DFT-r2SCAN predicts that YCo (Pnma) has a bulk modulus B0 of 67 GPa.
DFT-r2SCAN gives Sr4SnO5 (Cm, monoclinic) a volume of 17.2 Å³/atom.
DFT-r2SCAN gives Al3C (P1, triclinic) a calculated density of 2.79 g/cm^3, a decomposition energy (negative if stable) of 79 meV atom⁻¹, an E_coh per atom of 4.65 eV/atom and a N(EF) of 0.16 per eV per atom.
DFT-r2SCAN predicts that La2Mg3N4 (P3m1) has a net magnetic moment μ of 0.00 Bohr magnetons per atom.
HSEsol predicts that Li2Mg4BeSe6 (I-4) has a calculated direct band gap of 3.11 eV, a calculated Eg^SOC of 3.03 eV, a calculated density of 3.44 g/cm^3 and a decomposition energy (negative if stable) of 134 meV atom⁻¹.
r2SCAN+U gives Al4Mo6O15 (P1, triclinic) a formation enthalpy of -2.32 eV/atom.
DFT-r2SCAN gives PtMoO5 (P21/c, monoclinic) a net magnetic moment μ of 0.00 Bohr magnetons per atom.
r2SCAN+U predicts that Cs2Ni2Mo3O12 (P213) has a calculated density of 4.58 g/cm^3 and a decomposition energy (negative if stable) of -12 meV atom⁻¹.